DFT results

Mn₃CdN [Pm3̄m], on the lattice of Mn3ZnN; HSE06; lowest optical phonon at the zone centre (negative if imaginary) 160.5 cm⁻¹
arsenopyrite-type FeAsSe; HSE06; lowest optical phonon at the zone centre (negative if imaginary) 128.3 cm⁻¹
Sc₂ZnSnO₆ [R3]; PBEsol; lowest optical phonon at the zone centre (negative if imaginary) 110.8 cm⁻¹; mean electronic relative permittivity 4.752; long-wavelength refractive index (mean over directions) 2.180; birefringence (extraordinary less ordinary index) -0.058
CuBrCl [P2₁/m]; rVV10; lowest optical phonon at the zone centre (negative if imaginary) 39.24 cm⁻¹
CaS₂ [C2/c]; r2SCAN; lowest optical phonon at the zone centre (negative if imaginary) 93.81 cm⁻¹; mean electronic relative permittivity 5.786; long-wavelength refractive index (mean over directions) 2.405
InHI [Immm]; r2SCAN (remark: doubtful: it relaxed to a cell whose proportions differ from the given one's by over 8%); lowest optical phonon at the zone centre (negative if imaginary) 26.28 cm⁻¹; mean electronic relative permittivity 4.934; long-wavelength refractive index (mean over directions) 2.221
Mg₃GeO [Pm3̄m]; rev-vdW-DF2; lowest optical phonon at the zone centre (negative if imaginary) 154.6 cm⁻¹
D022 VPt₃, +1.5% uniaxial strain along [110]; PET-OMat-S (machine-learned potential); lowest optical phonon at the zone centre (negative if imaginary) 102.5 cm⁻¹
Ti₂CuGe [P4/mmm], -0.5% biaxial strain in the (001) plane; optB88-vdW; lowest optical phonon at the zone centre (negative if imaginary) 110.7 cm⁻¹
B2 CoSi, +6.75% shear strain between [001] and [110]; r2SCAN; lowest optical phonon at the zone centre (negative if imaginary) 221.5 cm⁻¹
Zr₄CuGaC₂ [P6̄m2]; SevenNet-0 (machine-learned potential); lowest optical phonon at the zone centre (negative if imaginary) 49.07 cm⁻¹
CdHg₂Zn₃S₆ [Pmm2]; r2SCAN; lowest optical phonon at the zone centre (negative if imaginary) 19.80 cm⁻¹; mean lattice thermal conductivity at 300 K 1.766 W/(m K); mean lattice thermal conductivity at 300 K with a single isotope of each element 1.808 W/(m K)